DFT results

When the gas-phase dissociative electron attachment e⁻ + ZnEt2(AsH3) → ZnEt(AsH3) + C2H5⁻ is calculated with r2SCAN-D4//ωB97X-D3(BJ) (remark: not checked against measurements), the thermodynamic threshold (T = 0 K) is 3.00 eV. When the gas-phase dissociative electron attachment e⁻ + ICl3 → ICl2 + Cl⁻ is calculated with B2GP-PLYP-D3(BJ)//ωB97X-D3(BJ) (remark: not checked against measurements), the thermodynamic threshold (T = 0 K) is -1.98 eV. We ran PBE0-D3(BJ)//ωB97X-D3(BJ) on the gas-phase dissociative electron attachment e⁻ + SiH2(nBu) → SiH2 + nBu⁻ (remark: not checked against measurements) and found that its thermodynamic threshold (T = 0 K) is 2.92 eV. When the gas-phase dissociative ionization e⁻ + CH3CF2CH3 → CH3CFCH3 + F⁺ + 2 e⁻ (parent molecule: 2,2-difluoropropane) is calculated with r2SCAN-D4//ωB97X-D3(BJ), the thermodynamic threshold (T = 0 K) is 22.55 eV.